DFT results

compound & space group & method & result \\
\hline
Tl3VSe2S2 & Fmm2 & PBEsol & crystallographic density Dx 6.856 g/cm3; mean nearest-neighbour (NN) spacing 2.501 Å; lattice constant a 10.38 Å; unit-cell edge length b 10.92 Å; cell parameter along the c axis 7.574 Å; average distance from Se to the nearest atom 2.285 Å \\
Cs2PbSnBr4Cl2 & I4/mmm & r2SCAN & crystallographic density Dx 4.191 g/cm3; mean nearest-neighbour (NN) spacing 3.094 Å; lattice constant a 8.337 Å; cell parameter along the c axis 11.20 Å; average nearest-neighbor distance around Br (CN = 2) 2.947 Å; average nearest-neighbor distance around Cl (CN = 2) 2.800 Å \\